LAK on r²SCAN geometries predicts that an H atom (of a hydroxyl; nearest O at 0.974 and 2.07 Å; its O has Ga at 1.96 Å (which has 4 O), Zn at 2.03 Å (4 O), Zn at 2.32 Å (4 O)) at an O vacancy holding two H (charge +2; as one H on metal and a hydroxyl; the missing O was bonded to 1 Ga and 3 Zn; nearest metals Zn at 1.8 Å, Zn at 1.9 Å, Zn at 2.7 Å, Ga at 3.1 Å and In at 3.4 Å) in InGaZnO₄ in the amorphous phase (remark: such values missed their lab check, which had only other elements; a learned potential made the glass) has a nuclear quadrupole coupling constant C_Q of ²H of 0.272 MHz and a quadrupolar asymmetry parameter η_Q of 0.04.